Computed values

BaPbCu2F8 in No. 97; r²SCAN+U; theoretical least direct gap: 3.20 eV; theoretical band gap with spin-orbit coupling: 3.10 eV
La8RhIn2 in No. 12; r2SCAN; width of hyperbolic range: 0.00 eV; mean interband ε2 from 800 to 2500 nm: 44
BaIr2Sn2 in No. 129; r2SCAN; unscreened plasma energy of free electrons: 3.40 eV; least unscreened plasma energy over polarisations: 1.86 eV; lowest plasmon: 11.99 eV; plasmonic quality −ε1/ε2 at 633 nm: 0.04; sunlight absorbed by an opaque piece: 42 %; daylight through a 10 nm film: 29 %
W3Mo in No. 65; r2SCAN (remark: metallic, and in good metals electrons carry most of the heat); bulk over shear modulus: 2.02; longitudinal sound speed: 5.50 km/s; transverse sound speed: 3.00 km/s; mean sound speed: 3.35 km/s; Debye temperature: 397 K; minimum lattice thermal conductivity: 1.0 W/(m K)